gaseous GaCl(NEt2) (name: chloro(diethylamido)gallium) was studied in binary-encounter-Bethe (BEB) theory on Hartree-Fock orbitals with an ωB97M-V threshold (remark: not checked against measurements), where its Maxwellian-averaged ionization rate coefficient at an electron temperature of 2 eV equals 4.9e-16 m³/s, its Maxwellian-averaged ionization rate coefficient at an electron temperature of 3 eV equals 3.7e-15 m³/s, its Maxwellian-averaged ionization rate coefficient at an electron temperature of 5 eV equals 2.4e-14 m³/s and its Maxwellian-averaged ionization rate coefficient at an electron temperature of 10 eV equals 1.3e-13 m³/s.

gaseous SbEt2 (name: diethylantimony) was studied in binary-encounter-Bethe (BEB) theory on Hartree-Fock orbitals with an ωB97M-V threshold (remark: not checked against measurements), where its Maxwellian-averaged ionization rate coefficient at an electron temperature of 2 eV equals 9.9e-16 m³/s, its Maxwellian-averaged ionization rate coefficient at an electron temperature of 3 eV equals 5.7e-15 m³/s, its Maxwellian-averaged ionization rate coefficient at an electron temperature of 5 eV equals 2.9e-14 m³/s and its Maxwellian-averaged ionization rate coefficient at an electron temperature of 10 eV equals 1.3e-13 m³/s.

Within binary-encounter-Bethe (BEB) theory on Hartree-Fock orbitals with an ωB97M-V threshold, gaseous GaMe2(SiMe3) (name: dimethyl(trimethylsilyl)gallium) (remark: not checked against measurements) is found to have a Maxwellian-averaged ionization rate coefficient at an electron temperature of 2 eV of 6.6e-16 m³/s, a Maxwellian-averaged ionization rate coefficient at an electron temperature of 3 eV of 4.7e-15 m³/s, a Maxwellian-averaged ionization rate coefficient at an electron temperature of 5 eV of 2.9e-14 m³/s and a Maxwellian-averaged ionization rate coefficient at an electron temperature of 10 eV of 1.5e-13 m³/s.

Within binary-encounter-Bethe (BEB) theory on Hartree-Fock orbitals with an ωB97M-V threshold, gaseous LuF2 (name: lutetium difluoride) (remark: not checked against measurements; Hartree-Fock's electronic state may differ from DFT's) is found to have a Maxwellian-averaged ionization rate coefficient at an electron temperature of 2 eV of 6.1e-16 m³/s, a Maxwellian-averaged ionization rate coefficient at an electron temperature of 3 eV of 2.7e-15 m³/s, a Maxwellian-averaged ionization rate coefficient at an electron temperature of 5 eV of 1.1e-14 m³/s and a Maxwellian-averaged ionization rate coefficient at an electron temperature of 10 eV of 4.2e-14 m³/s.

gaseous TiCl4(OH2) (name: aquatetrachlorotitanium) was studied in binary-encounter-Bethe (BEB) theory on Hartree-Fock orbitals with an ωB97M-V threshold (remark: not checked against measurements; Hartree-Fock's electronic state may differ from DFT's), where its Maxwellian-averaged ionization rate coefficient at an electron temperature of 2 eV equals 2.4e-16 m³/s, its Maxwellian-averaged ionization rate coefficient at an electron temperature of 3 eV equals 2.6e-15 m³/s, its Maxwellian-averaged ionization rate coefficient at an electron temperature of 5 eV equals 2e-14 m³/s and its Maxwellian-averaged ionization rate coefficient at an electron temperature of 10 eV equals 1.1e-13 m³/s.

Within binary-encounter-Bethe (BEB) theory on Hartree-Fock orbitals with an ωB97M-V threshold, gaseous Si(OEt)2 (name: diethoxosilicon) (remark: not checked against measurements) is found to have a Maxwellian-averaged ionization rate coefficient at an electron temperature of 2 eV of 3.6e-16 m³/s, a Maxwellian-averaged ionization rate coefficient at an electron temperature of 3 eV of 2.8e-15 m³/s, a Maxwellian-averaged ionization rate coefficient at an electron temperature of 5 eV of 1.9e-14 m³/s and a Maxwellian-averaged ionization rate coefficient at an electron temperature of 10 eV of 1e-13 m³/s.

gaseous Ti(vinyl)(OMe)3 (name: trimethoxo(vinyl)titanium) was studied in binary-encounter-Bethe (BEB) theory on Hartree-Fock orbitals with an ωB97M-V threshold (remark: not checked against measurements; Hartree-Fock's electronic state may differ from DFT's), where its Maxwellian-averaged ionization rate coefficient at an electron temperature of 2 eV equals 4e-16 m³/s, its Maxwellian-averaged ionization rate coefficient at an electron temperature of 3 eV equals 3.3e-15 m³/s, its Maxwellian-averaged ionization rate coefficient at an electron temperature of 5 eV equals 2.3e-14 m³/s and its Maxwellian-averaged ionization rate coefficient at an electron temperature of 10 eV equals 1.3e-13 m³/s.

Within binary-encounter-Bethe (BEB) theory on Hartree-Fock orbitals with an ωB97M-V threshold, gaseous PBr3 (name: phosphorus tribromide) (remark: not checked against measurements) is found to have a Maxwellian-averaged ionization rate coefficient at an electron temperature of 2 eV of 4.1e-16 m³/s, a Maxwellian-averaged ionization rate coefficient at an electron temperature of 3 eV of 3.5e-15 m³/s, a Maxwellian-averaged ionization rate coefficient at an electron temperature of 5 eV of 2.3e-14 m³/s and a Maxwellian-averaged ionization rate coefficient at an electron temperature of 10 eV of 1.1e-13 m³/s.

gaseous Sc(SH) (name: (sulfanyl)scandium) was studied in binary-encounter-Bethe (BEB) theory on Hartree-Fock orbitals with an ωB97M-V threshold (remark: not checked against measurements; Hartree-Fock's electronic state may differ from DFT's; a ground state's spin is unsure; spin-contaminated), where its Maxwellian-averaged ionization rate coefficient at an electron temperature of 2 eV equals 1.8e-15 m³/s, its Maxwellian-averaged ionization rate coefficient at an electron temperature of 3 eV equals 7.9e-15 m³/s, its Maxwellian-averaged ionization rate coefficient at an electron temperature of 5 eV equals 3e-14 m³/s and its Maxwellian-averaged ionization rate coefficient at an electron temperature of 10 eV equals 1e-13 m³/s.

Within binary-encounter-Bethe (BEB) theory on Hartree-Fock orbitals with an ωB97M-V threshold, gaseous Li(O2CH) (name: (formato)lithium) (remark: not checked against measurements) is found to have a Maxwellian-averaged ionization rate coefficient at an electron temperature of 2 eV of 1e-16 m³/s, a Maxwellian-averaged ionization rate coefficient at an electron temperature of 3 eV of 9.1e-16 m³/s, a Maxwellian-averaged ionization rate coefficient at an electron temperature of 5 eV of 6.5e-15 m³/s and a Maxwellian-averaged ionization rate coefficient at an electron temperature of 10 eV of 3.7e-14 m³/s.

Within binary-encounter-Bethe (BEB) theory on Hartree-Fock orbitals with an ωB97M-V threshold, gaseous Rh(OMe)3 (name: trimethoxorhodium) (remark: not checked against measurements; Hartree-Fock's electronic state may differ from DFT's) is found to have a Maxwellian-averaged ionization rate coefficient at an electron temperature of 2 eV of 3.1e-16 m³/s, a Maxwellian-averaged ionization rate coefficient at an electron temperature of 3 eV of 2.5e-15 m³/s, a Maxwellian-averaged ionization rate coefficient at an electron temperature of 5 eV of 1.8e-14 m³/s and a Maxwellian-averaged ionization rate coefficient at an electron temperature of 10 eV of 1e-13 m³/s.

Within binary-encounter-Bethe (BEB) theory on Hartree-Fock orbitals with an ωB97M-V threshold, gaseous Zr(NH2)2(NMe2) (name: diamido(dimethylamido)zirconium) (remark: not checked against measurements; Hartree-Fock's electronic state may differ from DFT's) is found to have a Maxwellian-averaged ionization rate coefficient at an electron temperature of 2 eV of 1.9e-15 m³/s, a Maxwellian-averaged ionization rate coefficient at an electron temperature of 3 eV of 8.2e-15 m³/s, a Maxwellian-averaged ionization rate coefficient at an electron temperature of 5 eV of 3.5e-14 m³/s and a Maxwellian-averaged ionization rate coefficient at an electron temperature of 10 eV of 1.4e-13 m³/s.

gaseous HfCp2F (name: bis(cyclopentadienyl)fluorohafnium) was studied in binary-encounter-Bethe (BEB) theory on Hartree-Fock orbitals with an ωB97M-V threshold (remark: not checked against measurements; Hartree-Fock's electronic state may differ from DFT's), where its Maxwellian-averaged ionization rate coefficient at an electron temperature of 2 eV equals 2e-15 m³/s, its Maxwellian-averaged ionization rate coefficient at an electron temperature of 3 eV equals 9.6e-15 m³/s, its Maxwellian-averaged ionization rate coefficient at an electron temperature of 5 eV equals 4.5e-14 m³/s and its Maxwellian-averaged ionization rate coefficient at an electron temperature of 10 eV equals 2e-13 m³/s.

gaseous ZrF(OH)2 (name: fluorodihydroxozirconium) was studied in binary-encounter-Bethe (BEB) theory on Hartree-Fock orbitals with an ωB97M-V threshold (remark: not checked against measurements; Hartree-Fock's electronic state may differ from DFT's), where its Maxwellian-averaged ionization rate coefficient at an electron temperature of 2 eV equals 5.2e-16 m³/s, its Maxwellian-averaged ionization rate coefficient at an electron temperature of 3 eV equals 2.5e-15 m³/s, its Maxwellian-averaged ionization rate coefficient at an electron temperature of 5 eV equals 1.2e-14 m³/s and its Maxwellian-averaged ionization rate coefficient at an electron temperature of 10 eV equals 5.6e-14 m³/s.

Within binary-encounter-Bethe (BEB) theory on Hartree-Fock orbitals with an ωB97M-V threshold, gaseous ZrCl2(OMe)2 (name: dichlorodimethoxozirconium) (remark: not checked against measurements; Hartree-Fock's electronic state may differ from DFT's) is found to have a Maxwellian-averaged ionization rate coefficient at an electron temperature of 2 eV of 2.8e-16 m³/s, a Maxwellian-averaged ionization rate coefficient at an electron temperature of 3 eV of 2.7e-15 m³/s, a Maxwellian-averaged ionization rate coefficient at an electron temperature of 5 eV of 2e-14 m³/s and a Maxwellian-averaged ionization rate coefficient at an electron temperature of 10 eV of 1.2e-13 m³/s.

gaseous Ge(vinyl)4 (name: tetravinylgermane) was studied in binary-encounter-Bethe (BEB) theory on Hartree-Fock orbitals with an ωB97M-V threshold (remark: not checked against measurements), where its Maxwellian-averaged ionization rate coefficient at an electron temperature of 2 eV equals 7e-16 m³/s, its Maxwellian-averaged ionization rate coefficient at an electron temperature of 3 eV equals 5.4e-15 m³/s, its Maxwellian-averaged ionization rate coefficient at an electron temperature of 5 eV equals 3.3e-14 m³/s and its Maxwellian-averaged ionization rate coefficient at an electron temperature of 10 eV equals 1.6e-13 m³/s.

Within binary-encounter-Bethe (BEB) theory on Hartree-Fock orbitals with an ωB97M-V threshold, gaseous SiCl2I2 (name: dichlorodiiodosilane) (remark: not checked against measurements) is found to have a Maxwellian-averaged ionization rate coefficient at an electron temperature of 2 eV of 5.7e-16 m³/s, a Maxwellian-averaged ionization rate coefficient at an electron temperature of 3 eV of 4.7e-15 m³/s, a Maxwellian-averaged ionization rate coefficient at an electron temperature of 5 eV of 3e-14 m³/s and a Maxwellian-averaged ionization rate coefficient at an electron temperature of 10 eV of 1.4e-13 m³/s.

gaseous WCpH (name: (cyclopentadienyl)hydridotungsten) was studied in binary-encounter-Bethe (BEB) theory on Hartree-Fock orbitals with an ωB97M-V threshold (remark: not checked against measurements; Hartree-Fock's electronic state may differ from DFT's), where its Maxwellian-averaged ionization rate coefficient at an electron temperature of 2 eV equals 1.4e-15 m³/s, its Maxwellian-averaged ionization rate coefficient at an electron temperature of 3 eV equals 7.3e-15 m³/s, its Maxwellian-averaged ionization rate coefficient at an electron temperature of 5 eV equals 3.4e-14 m³/s and its Maxwellian-averaged ionization rate coefficient at an electron temperature of 10 eV equals 1.4e-13 m³/s.

gaseous CrBr3 (name: chromium tribromide) was studied in binary-encounter-Bethe (BEB) theory on Hartree-Fock orbitals with an ωB97M-V threshold (remark: not checked against measurements; its ionization threshold is unsure; Hartree-Fock's electronic state may differ from DFT's), where its Maxwellian-averaged ionization rate coefficient at an electron temperature of 2 eV equals 3.2e-16 m³/s, its Maxwellian-averaged ionization rate coefficient at an electron temperature of 3 eV equals 3e-15 m³/s, its Maxwellian-averaged ionization rate coefficient at an electron temperature of 5 eV equals 2.1e-14 m³/s and its Maxwellian-averaged ionization rate coefficient at an electron temperature of 10 eV equals 1.1e-13 m³/s.

Within binary-encounter-Bethe (BEB) theory on Hartree-Fock orbitals with an ωB97M-V threshold, gaseous CuCl(thf) (name: chloro(tetrahydrofuran)copper) (remark: not checked against measurements; its ionization threshold is unsure; Hartree-Fock's electronic state may differ from DFT's) is found to have a Maxwellian-averaged ionization rate coefficient at an electron temperature of 2 eV of 5.6e-16 m³/s, a Maxwellian-averaged ionization rate coefficient at an electron temperature of 3 eV of 3.7e-15 m³/s, a Maxwellian-averaged ionization rate coefficient at an electron temperature of 5 eV of 2.1e-14 m³/s and a Maxwellian-averaged ionization rate coefficient at an electron temperature of 10 eV of 1.1e-13 m³/s.

Within binary-encounter-Bethe (BEB) theory on Hartree-Fock orbitals with an ωB97M-V threshold, gaseous RhI4 (name: rhodium tetraiodide) (remark: not checked against measurements; its ionization threshold is unsure; Hartree-Fock's electronic state may differ from DFT's) is found to have a Maxwellian-averaged ionization rate coefficient at an electron temperature of 2 eV of 1.1e-15 m³/s, a Maxwellian-averaged ionization rate coefficient at an electron temperature of 3 eV of 8.1e-15 m³/s, a Maxwellian-averaged ionization rate coefficient at an electron temperature of 5 eV of 4.6e-14 m³/s and a Maxwellian-averaged ionization rate coefficient at an electron temperature of 10 eV of 2e-13 m³/s.

gaseous ZrF4(NMe3) (name: tetrafluoro(trimethylamine)zirconium) was studied in binary-encounter-Bethe (BEB) theory on Hartree-Fock orbitals with an ωB97M-V threshold (remark: not checked against measurements; Hartree-Fock's electronic state may differ from DFT's), where its Maxwellian-averaged ionization rate coefficient at an electron temperature of 2 eV equals 9.3e-17 m³/s, its Maxwellian-averaged ionization rate coefficient at an electron temperature of 3 eV equals 1.1e-15 m³/s, its Maxwellian-averaged ionization rate coefficient at an electron temperature of 5 eV equals 1e-14 m³/s and its Maxwellian-averaged ionization rate coefficient at an electron temperature of 10 eV equals 7.6e-14 m³/s.

gaseous B(GeH3)Cl2 (name: dichloro(germyl)borane) was studied in binary-encounter-Bethe (BEB) theory on Hartree-Fock orbitals with an ωB97M-V threshold (remark: not checked against measurements), where its Maxwellian-averaged ionization rate coefficient at an electron temperature of 2 eV equals 2.1e-16 m³/s, its Maxwellian-averaged ionization rate coefficient at an electron temperature of 3 eV equals 2.1e-15 m³/s, its Maxwellian-averaged ionization rate coefficient at an electron temperature of 5 eV equals 1.5e-14 m³/s and its Maxwellian-averaged ionization rate coefficient at an electron temperature of 10 eV equals 8.5e-14 m³/s.

gaseous WO2(OEt)2 (name: diethoxodioxotungsten) was studied in binary-encounter-Bethe (BEB) theory on Hartree-Fock orbitals with an ωB97M-V threshold (remark: not checked against measurements; Hartree-Fock's electronic state may differ from DFT's), where its Maxwellian-averaged ionization rate coefficient at an electron temperature of 2 eV equals 1.6e-16 m³/s, its Maxwellian-averaged ionization rate coefficient at an electron temperature of 3 eV equals 1.8e-15 m³/s, its Maxwellian-averaged ionization rate coefficient at an electron temperature of 5 eV equals 1.6e-14 m³/s and its Maxwellian-averaged ionization rate coefficient at an electron temperature of 10 eV equals 1e-13 m³/s.

gaseous TaCl4(OSiH3) (name: tetrachloro(siloxo)tantalum) was studied in binary-encounter-Bethe (BEB) theory on Hartree-Fock orbitals with an ωB97M-V threshold (remark: not checked against measurements; Hartree-Fock's electronic state may differ from DFT's), where its Maxwellian-averaged ionization rate coefficient at an electron temperature of 2 eV equals 2.4e-16 m³/s, its Maxwellian-averaged ionization rate coefficient at an electron temperature of 3 eV equals 2.7e-15 m³/s, its Maxwellian-averaged ionization rate coefficient at an electron temperature of 5 eV equals 2.2e-14 m³/s and its Maxwellian-averaged ionization rate coefficient at an electron temperature of 10 eV equals 1.3e-13 m³/s.

Within binary-encounter-Bethe (BEB) theory on Hartree-Fock orbitals with an ωB97M-V threshold, gaseous MoHF3 (name: trifluorohydridomolybdenum) (remark: not checked against measurements; Hartree-Fock's electronic state may differ from DFT's) is found to have a Maxwellian-averaged ionization rate coefficient at an electron temperature of 2 eV of 8.2e-17 m³/s, a Maxwellian-averaged ionization rate coefficient at an electron temperature of 3 eV of 7.2e-16 m³/s, a Maxwellian-averaged ionization rate coefficient at an electron temperature of 5 eV of 5.5e-15 m³/s and a Maxwellian-averaged ionization rate coefficient at an electron temperature of 10 eV of 3.5e-14 m³/s.

gaseous HfCpH (name: (cyclopentadienyl)hydridohafnium) was studied in binary-encounter-Bethe (BEB) theory on Hartree-Fock orbitals with an ωB97M-V threshold (remark: not checked against measurements; Hartree-Fock's electronic state may differ from DFT's; a ground state's spin is unsure; spin-contaminated; a structure keeps a stray imaginary mode), where its Maxwellian-averaged ionization rate coefficient at an electron temperature of 2 eV equals 1.9e-15 m³/s, its Maxwellian-averaged ionization rate coefficient at an electron temperature of 3 eV equals 9.1e-15 m³/s, its Maxwellian-averaged ionization rate coefficient at an electron temperature of 5 eV equals 3.9e-14 m³/s and its Maxwellian-averaged ionization rate coefficient at an electron temperature of 10 eV equals 1.5e-13 m³/s.

gaseous RuCp2 (name: bis(cyclopentadienyl)ruthenium) was studied in binary-encounter-Bethe (BEB) theory on Hartree-Fock orbitals with an ωB97M-V threshold (remark: not checked against measurements; Hartree-Fock's electronic state may differ from DFT's), where its Maxwellian-averaged ionization rate coefficient at an electron temperature of 2 eV equals 2e-15 m³/s, its Maxwellian-averaged ionization rate coefficient at an electron temperature of 3 eV equals 1.1e-14 m³/s, its Maxwellian-averaged ionization rate coefficient at an electron temperature of 5 eV equals 5.2e-14 m³/s and its Maxwellian-averaged ionization rate coefficient at an electron temperature of 10 eV equals 2.2e-13 m³/s.

gaseous AuMe(CO) (name: carbonyl(methyl)gold) was studied in binary-encounter-Bethe (BEB) theory on Hartree-Fock orbitals with an ωB97M-V threshold (remark: not checked against measurements; Hartree-Fock's electronic state may differ from DFT's), where its Maxwellian-averaged ionization rate coefficient at an electron temperature of 2 eV equals 2.5e-16 m³/s, its Maxwellian-averaged ionization rate coefficient at an electron temperature of 3 eV equals 2e-15 m³/s, its Maxwellian-averaged ionization rate coefficient at an electron temperature of 5 eV equals 1.3e-14 m³/s and its Maxwellian-averaged ionization rate coefficient at an electron temperature of 10 eV equals 7.2e-14 m³/s.

gaseous GaMe(NCO) (name: (isocyanato)(methyl)gallium) was studied in binary-encounter-Bethe (BEB) theory on Hartree-Fock orbitals with an ωB97M-V threshold (remark: not checked against measurements), where its Maxwellian-averaged ionization rate coefficient at an electron temperature of 2 eV equals 3.2e-16 m³/s, its Maxwellian-averaged ionization rate coefficient at an electron temperature of 3 eV equals 2.1e-15 m³/s, its Maxwellian-averaged ionization rate coefficient at an electron temperature of 5 eV equals 1.2e-14 m³/s and its Maxwellian-averaged ionization rate coefficient at an electron temperature of 10 eV equals 6.4e-14 m³/s.

Within binary-encounter-Bethe (BEB) theory on Hartree-Fock orbitals with an ωB97M-V threshold, gaseous InEt2(hmds) (name: (bis(trimethylsilyl)amido)diethylindium (INCA-1)) (remark: not checked against measurements) is found to have a Maxwellian-averaged ionization rate coefficient at an electron temperature of 2 eV of 9.6e-16 m³/s, a Maxwellian-averaged ionization rate coefficient at an electron temperature of 3 eV of 7.5e-15 m³/s, a Maxwellian-averaged ionization rate coefficient at an electron temperature of 5 eV of 5e-14 m³/s and a Maxwellian-averaged ionization rate coefficient at an electron temperature of 10 eV of 2.7e-13 m³/s.

Within binary-encounter-Bethe (BEB) theory on Hartree-Fock orbitals with an ωB97M-V threshold, gaseous InCl3(OH2) (name: aquatrichloroindium) (remark: not checked against measurements) is found to have a Maxwellian-averaged ionization rate coefficient at an electron temperature of 2 eV of 2.6e-16 m³/s, a Maxwellian-averaged ionization rate coefficient at an electron temperature of 3 eV of 2.6e-15 m³/s, a Maxwellian-averaged ionization rate coefficient at an electron temperature of 5 eV of 1.9e-14 m³/s and a Maxwellian-averaged ionization rate coefficient at an electron temperature of 10 eV of 1e-13 m³/s.